With HSE06, we obtain for aluminum substituting for lanthanum in hexagonal La2O3 in P-3m1 (charge -1, spin 1/2, about Cs symmetry, nucleus: La with 7 O at 2.32 to 2.73 Å, 3.86 Å from the atom with the most spin, mean of 2 alike) (remark: hardly checked against measurements for such a metal; the cell is far too small for this state; the orbital term is left out, and may be large; the isotropic part lacks core polarization) an isotropic ¹³⁹La hyperfine coupling a of 20.7 MHz and an axial ¹³⁹La hyperfine coupling b (A∥ = a + 2b) of -0.35 MHz.